Calculated properties

thermal ALD of Mo on Mo(110) using MoI4 and (CH3)2NNH2, doses: 10 Pa for 2 s then 100 Pa for 10 s, with 5 s purges; a mean-field microkinetic model on r2SCAN+rVV10//rev-vdW-DF2 (worse than guessing on published processes) (remark: this model missed its lab check; saturation is unsure, as dense layers rebuild the surface; unlimited, CVD-like growth from an endless supply of gas, with solid C favoured); net Mo atom uptake per ALD cycle at 400 °C 0.87 atoms/nm²